Simulation summary

According to r²SCAN, the neutral Vac_Mo defect (site 1 of 4) in V3Mo5N8 (space group #10) (32-site supercell) has a mean radial shift ⟨Δr⟩ of the defect's first neighbours (negative if inward) of 0.058 Å and a maximum displacement of a host atom from its unrelaxed position of 0.305 Å.

According to r²SCAN, SrCa8Pd6 (space group #148) has an a of 8.695 Å and a unit-cell edge length c of 18.25 Å.